Computed values

compound, space group, case, theory, remark, result, lab value
IGZO, P2/m, "gallium vacancy defect next to a silicon substitutional on gallium, Ga/Zn row ordering, q = -2", r²SCAN, such values missed their lab check, "O 1s XPS binding energy shift from the pristine host (initial-state approximation, one atom 3.2 Å away from the defect center) -1.25 eV; O 1s XPS binding energy shift from the pristine host (initial-state approximation, one atom 3.3 Å away from the defect center) -0.08 eV; O 1s XPS binding energy shift from the pristine host (initial-state approximation, one atom 3.7 Å away from the defect center) -1.88 eV", -
(111) surface of silicon with one H atop every top-layer Si atom, -, "etch step Cl2(g) → Cl (on a further Si) + Cl (on a further Si), with the surface's Si-Si and Si-Si parted (the first reaction of Cl2 near the Si-Si back bond of (*Si)SiCl3; once the site has reacted with 2 HCl), cell area 1.15 nm²", r2SCAN+rVV10, -, ΔE_ZPE for the barrier measured from the adsorbed state -0.05 eV; change in zero-point energy from the separated reactants to the transition state -0.04 eV; ΔZPE_ads (before reaction) 0.01 eV; change in zero-point energy from the separated reactants to the product 0.02 eV, -
gaseous RhBr2, -, name: rhodium dibromide, ωB97M-V without VV10//ωB97X-D3(BJ), -, permanent dipole moment 0.00 D, -
gaseous TiPhCl3, -, -, PBE0-D3(BJ), -, permanent dipole moment 3.03 D; orbital energy of the HOMO -7.88 eV; calculated ΔE_HOMO-LUMO 4.73 eV; zero-point vibrational energy (ZPVE) 248.1 kJ/mol; S° at T = 298 K 451 J/(mol K); harmonic wavenumber of the most intense infrared absorption 506 1/cm, -
amorphous In-Ga-Zn oxide (In:Ga:Zn = 5:1:3), -, "Zn atom (bonded to 4 O; 2.99 Å from the defect) at an O vacancy (charge +2; the missing O was bonded to 1 Ga and 2 Zn; nearest metals Zn at 2.4 Å, Ga at 2.5 Å, Zn at 2.7 Å, Zn at 3.0 Å and Zn at 3.4 Å)", r²SCAN, "not checked against measurements; a learned potential made the glass; includes a lasting rearrangement of the glass; without the cell's charged background, about 0.2 eV higher per unit of positive charge; with the core hole its sign may differ", "initial-state Zn 1s core-level binding energy shift relative to the Zn average in the defect-free film 0.66 eV; Zn 1s binding energy shift in the initial-state approximation, relative to the same atom without the defect 0.25 eV", -
β-silicon nitride, -, "iron interstitial, spin-polarized, total moment 4 μB at charge state +2 and 3 μB at charge state +1", HISS, this method missed its lab check, (2+/1+) defect level above the top of the valence band 1.88 eV; (2+/1+) defect level below the bottom of the conduction band 4.74 eV, -
scandium trialuminide, Pm-3m, "vacancy-mediated Al self-diffusion jump, jump vector (0.5, 0.5, 0) in fractional coordinates, jump length 2.89 Å", r²SCAN, not checked against measurements, activation barrier for the jump 1.04 eV, -
diamond-cubic germanium, Fd-3m, "selenium at a substitutional site, spin-polarized, total moment 0 μB at charge state +2 and 1 μB at charge state +1", r²SCAN, this method missed its lab check, (2+/1+) defect level above the top of the valence band 0.04 eV; (2+/1+) defect level below the bottom of the conduction band 0.40 eV, "Ge (Fd-3m): defect level above the valence band 0.22 eV (single crystal, for Se, Se+ level, double donor, Hall effect), defect level below the conduction band 268.2 meV (for Se, double donor, neutral Se0 ground state A1)"
Ir(111) (clean surface), -, "Si atom (bonded to 2 H and 2 I) of intact adsorbed SiH2I2, areal coverage of 0.98 per square nanometer", PBEsol ΔSCF on r2SCAN+rVV10 geometries, "its lab check passed, but had no case like this; at best metastable, as a reacted form is lower", Si 2p3/2 core-level binding energy relative to EF (calibrated against one experimental peak) 100.90 eV, -
SiO2 on Si(001) (model 4), -, "O atom (bonded to 2 Si at 1.64 Å with an angle of 130°; 3.6 Å from the defect's centre; 1.2 Å into the amorphous SiO2 from the interface) at a Si dangling bond (backed by three Si, a model of the Pb1 centre) (charge 0; spin moment 1 μB; 0.8 Å into the Si from the interface) in a stack", HSE06, one small model of the interface, IAO atomic charge of oxygen in the electronic ground state -0.90 e, -
"supported Cu4 cluster on CH3-modified SiO2(101) (α-cristobalite phase, Si-CH3 density 4.9 nm⁻²)", -, "lowest-energy geometry found, no chemical reaction with the support", PBEsol, the same calculation in r2SCAN+rVV10 missed its lab check, cluster binding energy per atom vs. separated adatoms on the surface (positive = bound) 1.67 eV; energy to remove one atom from the cluster as an isolated adatom 2.58 eV; energy per atom relative to the bulk metal 2.06 eV; cluster binding energy per atom with respect to atoms in vacuum (> 0 if bound) 2.02 eV; fragmentation energy into adsorbed clusters of 2 and 2 atoms 1.54 eV, -
a single Al adatom on Al(111) with Si in a quarter of its top layer, -, -, transition-state theory on RPBE with r2SCAN+rVV10's prefactor, "not checked against measurements; the added element's arrangement is assumed; the prefactor is assumed, and may be tenfold off", "kex per path, adatom ↔ surface atom (T = 25 °C) 1.6e+06 s⁻¹; kex per path, adatom ↔ surface atom (T = 100 °C) 3e+07 s⁻¹; kex per path, adatom ↔ surface atom (T = 250 °C) 8.4e+08 s⁻¹; kex per path, adatom ↔ surface atom (T = 400 °C) 5.3e+09 s⁻¹", -
hexagonal gallium nitride, -, "iron interstitial, charge +3, spin 5/2, about C3v symmetry, nucleus: Ga with 4 N at 1.84 to 2.15 Å and 1 Fe at 2.43 Å, 2.43 Å from the atom with the most spin, mean of 3 alike", PBEsol on HSE06 geometries, -, e²qQ/h for ⁶⁹Ga -51.6 MHz; spin-up minus spin-down electron count in the atom's Voronoi cell 0.004 electrons, -
an isolated pair of neutral Si and Sr atoms, -, "lowest electronic state found, positive if the Sr end is positive", scalar-relativistic r2SCAN, -, dipole moment function μ(R) at R = 0.2 Å 1.19 D; dipole moment function μ(R) at R = 0.25 Å 1.24 D; dipole moment function μ(R) at R = 0.3 Å 1.11 D; dipole moment function μ(R) at R = 0.35 Å 1.39 D; dipole moment function μ(R) at R = 0.4 Å 1.75 D; dipole moment function μ(R) at R = 0.45 Å 1.88 D, -
Ru(0001) with adsorbed SiH2I2 and no other surface species or termination layer, -, "coverage 0.99 per nm², reacted: split into Si (on Ru), 2 × H (on Ru) and 2 × I (on Ru), 2 Si-H and 2 I-Si bonds opened", rev-vdW-DF2, the same calculation in r2SCAN+rVV10 missed its lab check, "ΔE_ads, reactive, from the gas phase (exothermic < 0) -5.82 eV", -
polar orthorhombic Hf0.5Zr0.5O2 with Ce substituting for 6.25% of the cations, -, "-1% biaxial strain relative to the polar phase's (111) plane, lowest-energy orientation for this phase, one Hf15Zr15Ce2O64 SQS cell", r2SCAN+rVV10, -, effective coordination number of O 3.4; mean bond distance of O to its bonded neighbours 2.139 Å, -